[r²SCAN with semicore states] amorphous In-Ga-Zn oxide (In:Ga:Zn = 3:1:2), O atom (bonded to 3 In and 1 Ga at 1.99 to 2.36 Å), defect-free, quenched sample 6 (remark: such values missed their lab check; a learned potential made the glass): ¹⁷O quadrupolar coupling constant C_Q = -3.30 MHz